Computed values

Zr3NbC4 (Cmmm)
functional: r2SCAN
formation energy from the elements: -0.93 eV per atom

AgCu3Ni4O12 (Im-3)
functional: r2SCAN+U
formation energy from the elements: -0.70 eV per atom

La3Y2Rh2 (C2/m)
functional: r2SCAN
formation energy from the elements: -0.51 eV per atom

NbNi2TeSe (Pnma)
functional: r2SCAN+rVV10
formation energy from the elements: -0.51 eV per atom